Simulation summary

Within PBEsol, the (11-20) W₂TiCN₂ surface (P-6m2) (5.7 Å thin film) is found to have a γ_surf of 3.6 J/m². The (001) surface of rock-salt HfN (Fm-3m) (9.1 Å film) was studied in revPBE (remark: doubtful: it includes the strain energy of another functional's geometry), where its γ_surf equals 1.5 J/m². The (11-20) surface of Ga4AlSb5 (R3m) (6.6 Å film) was studied in PBE, where its γ_surf equals 0.5 J/m². Experimentally, the (001) surface of MgO (Fm-3m) has a surface energy of 1.2 J/m² ((001) face, extrapolated to 0 K). Within PBE+D3, the (001) surface of MgO (Fm-3m) (12.6 Å film) is found to have a γ_surf of 1.4 J/m². the (110) chalcopyrite GaCuSe₂ surface (4.0 Å thin film) was studied in PET-OMat-S (machine-learned potential), where its γ_surf equals 0.3 J/m². Within PBE, the (001) ullmannite-type PdSbSe surface (6.3 Å thin film) (remark: doubtful: it includes the strain energy of another functional's geometry) is found to have a γ_surf of 0.5 J/m². the (100) monoclinic Ga₂O₃ surface (6.0 Å thin film) was studied in PET-OMat-S (machine-learned potential), where its γ_surf equals 0.4 J/m². Measurements on ZrO2 (amorphous) find a mean surface energy of 0.7 J/m² (surface enthalpy, derived from experimental data). Within PBE, the (001) anatase-type ZrO₂ surface (5.4 Å thin film) is found to have a γ_surf of 1.1 J/m². Within PBE, the (100) Al₂PAs surface (P-4m2) (13.9 Å thin film) is found to have a γ_surf of 0.8 J/m². Within PBEsol, the (11-20) Sn₃C₂Ge surface (P3m1) (7.6 Å thin film) (remark: doubtful: it includes the strain energy of another functional's geometry) is found to have a γ_surf of 0.9 J/m². The (010) face of iron boride (FeB₄) (Pnnm) (5.3 Å thin film) was studied in PBEsol (remark: doubtful), where its γ_surf equals 4.1 J/m². the (110) intermetallic MnAu₂Al surface (Fm-3m) (9.0 Å thin film) was studied in LDA (VWN) (remark: doubtful: it includes the strain energy of another functional's geometry), where its γ_surf equals 1.4 J/m².